[r²SCAN + spin-orbit coupling] AlCoFe₂ in Pmmm, orthorhombic: spin magnetisation = 1.56 T
[r²SCAN+rVV10] C7H11MnN5O7 in P-1: mean Bader basin volume (Mn) = 10.3 Å³, mean Bader basin volume (C) = 6.9 Å³, mean Bader basin volume (O) = 17.4 Å³, mean Bader basin volume (N) = 15.5 Å³, mean Bader basin volume (H) = 2.9 Å³
[r2SCAN meta-GGA] Y2ScInN in P4/mmm: unscreened plasma energy of free electrons = 3.01 eV, least unscreened plasma energy over polarisations = 2.95 eV, lowest plasmon = 0.65 eV, interband onset = 0.86 eV, width of clear window above plasmon = 0.21 eV, sunlight absorbed by an opaque piece = 52 %
[r2SCAN meta-GGA] BiF₆Zn in P3̄1c, trigonal: bulk modulus = 26 GPa
[r2SCAN meta-GGA] KH2PO4 in Fdd2: shear modulus = 16.7 GPa, Young's modulus = 41.9 GPa, Poisson ratio = 0.26, density = 2.33 g/cm³, hydrostatic bulk modulus = 28.8 GPa, universal anisotropy index = 2.4 [experiment: KH2PO4 (I-42d): Poisson's ratio = 0.23 (single crystal); KH2PO4 (tetragonal, I-42d): density = 2.338 g/cm³ (specific gravity), bulk modulus = 27 GPa (298 K, Reuss value from single-crystal elastic constants)]
[r2SCAN meta-GGA] PuScSe₂ in R3̄m, rhombohedral: wavelength (dip in reflectance) = 410 nm, reflectance (dip in reflectance) = 10 %
[r²SCAN + spin-orbit coupling] Cu₃RbS₅Sc₂ in Cmcm, orthorhombic: valence spin splitting = 0.00 meV, valence spin splitting coefficient α = 0.00 eV Å, conduction spin splitting = 0.00 meV, conduction spin splitting coefficient α = 0.00 eV Å
[r²SCAN+rVV10] cubic antiperovskite AsNSr₃: nearest neighbours (Sr–N) = 2.53 Å, nearest neighbours (Sr–As) = 3.58 Å